We ran r2SCAN on HSE06 geometries on Hf-site Y (YHf) in o-hafnium oxide in Pca2_1, No. 29 (charge 0, spin 1/2, about C1 symmetry, nucleus: O with 2 Hf at 2.02 to 2.13 Å and 1 Y at 2.43 Å, 2.34 Å from the atom with the most spin) (remark: a lower, rearranged state exists; the defect's images may have set the spin's place; the electron may be partly the host's own; in a test radical the isotropic part was over 25% off the all-electron value) and found that its a_iso(¹⁷O) is -55.7 MHz and its uniaxial hyperfine constant b of the oxygen-17 nucleus (A∥ = a + 2b) is -56.7 MHz.
We ran transition-state theory on HSE06-D3(BJ)//r2SCAN+rVV10 on the reaction O-Y(C5H5)2* + O3 → O-Y(C5H5)(C5H5O3)* (oxidant's insertion; following O-H* + YCp3 → O-Y(C5H5)2* + CpH; the grafted Y is bonded to one O and one OH of the surface) on α-cristobalite SiO2(101) with 4.9 single silanols per nm² (1.63 nm² cell) (remark: not checked against measurements; one determinant describes ozone poorly) and found that its log10 of the reaction rate per free site in s⁻¹ from the gas at 1 Torr and 100 °C is 0.9, its log10 of the reaction rate per free site in s⁻¹ from the gas at 1 Torr and 200 °C is 0.9, its log10 of the reaction rate per free site in s⁻¹ from the gas at 1 Torr and 300 °C is 0.9 and its log10 of the reaction rate per free site in s⁻¹ from the gas at 1 Torr and 400 °C is 1.0.